Compound & Symmetry & Case & Method & Remark & Result \\
\hline
Ag2SnGeBr6 & R3 & -3% uniaxial strain along [0001] & r²SCAN & - & volume 32.0 Å³/atom \\
CdZnSn2O6 & R3 & - & HISS & without LO-TO splitting & highest zone-center phonon frequency 676 cm-1 \\
ordered In1.5Al0.5P & Ibam & with the lattice vectors of Na3AlP2 & r²SCAN & - & mean distance to the nearest neighbour 2.618 Å; mean distance from the In site to its first shell of neighbours 3.110 Å \\
In3AlAs2Sb2 & Cmm2 & -1% uniaxial deformation along [010] & BEEF-vdW & - & volume 31.7 Å³/atom \\
D022 VNi3 & I4/mmm & - & RPA@r2SCAN & - & formation energy -0.23 eV/atom \\
Ag2CdSiTe4 & I-42m & - & TM & - & hole mass (harmonic mean over directions) 0.176 m_e \\
PbGe2Te3 & Cm & (001) plane strained biaxially by +2% & PBEsol & without LO-TO splitting & highest zone-center phonon frequency 139 cm-1 \\
Hf6N2O & P-31m & - & HSE06 & - & calculated band gap 0.00 eV \\
In2Al5P4As3 & R3m & - & r²SCAN & - & volume 23.0 Å³/atom \\
ordered ScSe0.5S0.5 & R-3m & - & r²SCAN & - & phonon-limited resistivity at 300 K 47.8 μΩ cm \\
Zn2SnSiAs4 & I-4 & - & r²SCAN & - & formation energy -0.27 eV/atom \\
BaMgSeS & Pmm2 & - & HSE06 & - & density 4.172 g/cm³; mean distance to the nearest neighbour 2.705 Å; lattice constant a 4.315 Å; lattice constant b 5.173 Å; lattice constant c 9.722 Å; mean distance from S to its nearest neighbour 2.548 Å \\